First-principles data

Calculations on the ligand transfer O* + NbF5 → O-NbF4* + F*, which hands F to a top Cu atom (originally bonded to 3 O) on bare (111) facet of CuO (1.39 nm² cell) with r²SCAN+rVV10 (remark: r2SCAN+rVV10 distorts this crystal's cell) yield a length of the new F-Cu bond in the product of 1.92 Å and a length of the new Nb-O bond in the product of 2.01 Å.